First-principles data

Q: What does PET-OMat-S (machine-learned potential) give for Ir$_{2}$CoPdSi$_{2}$ [#156] (-2% biaxial strain parallel to (0001))?
A: The volume per atom is 13 Å³ per atom.

Task: estimate the SevenNet-0 (machine-learned potential) result for Si7C [Pm].
Answer: volume per atom 17 Å³ per atom

Task: estimate the DFT-PBEsol result for Ta$_{2}$Mn$_{3}$Au [#194].
Answer: volume per atom 14 Å³ per atom

Task: estimate the r²SCAN+rVV10 result for TiPtS$_{3}$Se [#6].
Answer: volume per atom 20 Å³ per atom

Q: What does hybrid DFT (HSE06) give for CaLi [Pm-3m]?
A: The volume per atom is 32 Å³ per atom.

Task: estimate the DFT (r2SCAN) result for In3AuAl3Ge2 [P-62m] (-1.2% biaxial strain in the (10-10) plane).
Answer: volume per atom 20 Å³ per atom

Q: What does BEEF-vdW give for AgAu5In4Sb4 [P-1] (at 6 GPa)?
A: The volume per atom is 23 Å³ per atom.

Q: What does PET-OMAD-S (machine-learned potential) give for Ru$_{3}$Ni$_{2}$Cu [#99]?
A: The volume per atom is 12 Å³ per atom.

Q: What does DFT (r2SCAN) give for BaKBiTe$_{3}$ [#11]?
A: The volume per atom is 40 Å³ per atom.

Q: What does DFT-PBEsol give for Mo$_{2}$Si [#162]?
A: The volume per atom is 17 Å³ per atom.

Q: What does PET-OMAD-S (machine-learned potential) give for ordered Ge$_{0.5}$Si$_{2.5}$N$_{4}$ [#82]?
A: The volume per atom is 10 Å³ per atom.

Q: What does SevenNet-l3i5 (machine-learned potential) give for Y3AuZn2Al3 [P-62m]?
A: The volume per atom is 21 Å³ per atom.

Task: estimate the MACE-MPA-0 (machine-learned potential) result for Ni$_{2}$Au$_{3}$CuSn$_{6}$ [#162] (+1% biaxial strain parallel to (0001)).
Answer: volume per atom 21 Å³ per atom

Q: What does DFT-PBEsol give for ordered ZnS$_{0.25}$Se$_{0.75}$ [#38]?
A: The volume per atom is 22 Å³ per atom.

Task: estimate the GAM result for LuIn$_{2}$ [#191].
Answer: volume per atom 26 Å³ per atom

Q: What does r²SCAN+rVV10 give for MgCd$_{2}$Y$_{3}$Au$_{2}$Ag [#38] (Amm2 ordering, 67% unlike pairs)?
A: The volume per atom is 22 Å³ per atom.